N on O's site near the interface of amorphous Al2O3 on bixbyite In2O3(001), 0.1 Å into the bixbyite In2O3 from interface 1; hybrid DFT (HSE06) (remark: one site in one model; shallow levels aren't counted; includes a wider rearrangement of the stack); most stable charge state for E_F at the bixbyite In2O3 VBM: 3 e; stable defect charge at E_F − E_VBM = E_g in bixbyite In2O3: -1 e